| formula | space group | method | remark | result |
|---|---|---|---|---|
| trigonal NaCaYF6 | P3, No. 143 | WC | doubtful | mh* (harmonic average over directions) 4.360 m₀ |
| orthorhombic gallium orthotantalate | Cmmm, No. 65 | mBJ | - | mh* (harmonic average over directions) 1.984 m₀ |
| monoclinic Sc3GaSe4Te2 | C2, No. 5 | DFT-HSE06 | - | mh* (harmonic average over directions) 0.233 m₀ |
| tetragonal Be2Mg2STe3 | P-4m2, No. 115 | DFT-PBEsol | doubtful | mh* (harmonic average over directions) 0.542 m₀ |
| tetragonal gallium(III) arsenate | I-4, No. 82 | DFT-PBEsol | - | mh* (harmonic average over directions) 3.529 m₀; Hill shear modulus 14.18 GPa; Young's modulus E in the Hill approximation 35.51 GPa; elastic tensor component C11 50.23 GPa; elastic tensor component C12 -1.90 GPa |
| rhombohedral Sn4SSe2Te | R3m, No. 160 | DFT-r2SCAN | doubtful: the gap is so narrow that the bands may be inverted | mh* (harmonic average over directions) 0.300 m₀ |
| orthorhombic Cs2TeS2 | Cmc2_1, No. 36 | DFT (LDA) | doubtful | mh* (harmonic average over directions) 1.743 m₀ |
| trigonal CsTiO6I | P312, No. 149 | r2SCAN+D3(BJ) | doubtful | mh* (harmonic average over directions) 1.960 m₀ |
| monoclinic Zn2HgPI3 | Pm, No. 6 | DFT-r2SCAN | - | mh* (harmonic average over directions) 0.526 m₀ |
| monoclinic Li2LaYTe4 | P2/m, No. 10 | DFT-r2SCAN | - | mh* (harmonic average over directions) 0.615 m₀ |
| tetragonal Al5P4As | I-4, No. 82 | DFT-PBEsol | - | mh* (harmonic average over directions) 0.323 m₀; Hill shear modulus 44.20 GPa; Young's modulus E in the Hill approximation 112.8 GPa; elastic tensor component C11 133.6 GPa; elastic tensor component C12 54.01 GPa |
| monoclinic HfSn5Se12 | C2, No. 5 | DFT (LDA) | - | mh* (harmonic average over directions) 1.425 m₀ |
| orthorhombic Sr3PbSe4 | Pmmm, No. 47 | DFT-r2SCAN | - | mh* (harmonic average over directions) 0.436 m₀ |
| triclinic Cd2MgZn3Te6 | P1, No. 1 | TASK | - | mh* (harmonic average over directions) 0.307 m₀ |
| CsRbCa2P2 | P4mm | DFT (LDA) | - | mh* (harmonic average over directions) 0.711 m₀ |
| Rb2AuI | R-3m | DFT-r2SCAN | doubtful | mh* (harmonic average over directions) 4.436 m₀ |